Computed values

r2SCAN on HSE06 geometries run on 4H-SiC (P63mc), Cl on C's site next to interstitial F, 4H polytype, charge -1, spin 1/2, on the hexagonal site of C, about C1 symmetry, nucleus: Cl with 3 Si at 2.03 to 2.53 Å and 1 F at 2.20 Å, part of the defect, 2.53 Å from the atom with the most spin (remark: the isotropic part lacks core polarization; in a test radical the isotropic part was over 25% off the all-electron value) finished: Fermi contact term for ³⁵Cl = 21.0 MHz, anisotropic HFCC b for ³⁵Cl (A∥ = a_iso + 2b) = 2.33 MHz
DD-PBE0 on HSE06 geometries run on monoclinic ZrO2 (P21/c, #14), Ta_Zr–Cl_O pair, charge +1, spin 1/2, on the O site with 3 Zr at a mean 2.09 Å, about C1 symmetry, nucleus: Cl with 1 Ta at 2.37 Å, 2 Zr at 2.45 to 2.61 Å and 3 O at 2.63 to 2.71 Å, part of the defect, 2.37 Å from the atom with the most spin (remark: the isotropic part lacks core polarization) finished: Fermi contact term for ³⁵Cl = -5.60 MHz, anisotropic HFCC b for ³⁵Cl (A∥ = a_iso + 2b) = 1.41 MHz
HSE06 run on beta-Ga2O3 (C2/m), C on O's site next to Cl on O's site, charge 0, spin 1/2, on the O site with 3 Ga at a mean 1.91 Å and the O site with 4 Ga at a mean 2.01 Å, about Cs symmetry, nucleus: Cl with 3 Ga at 2.21 to 2.49 Å, part of the defect, 2.92 Å from the atom with the most spin (remark: this charge is never the stable one; the isotropic part lacks core polarization; in a test radical the isotropic part was over 25% off the all-electron value) finished: Fermi contact term for ³⁵Cl = 1.56 MHz, anisotropic HFCC b for ³⁵Cl (A∥ = a_iso + 2b) = 2.42 MHz